DFT results

Within scalar-relativistic CCSD(T), a free pair of neutral zinc and palladium atoms (lowest-lying state found, central collision (b = 0), energy in the centre-of-mass frame) (remark: not checked against measurements) is found to have a distance of closest approach (at 1000 eV) of 0.615 Å.